Simulation summary

When monoclinic BiTl3O3 (P21/m) is calculated with r2SCAN+rVV10, the shortest Bi–O distance is 2.16 Å and the shortest Tl–O distance is 2.38 Å.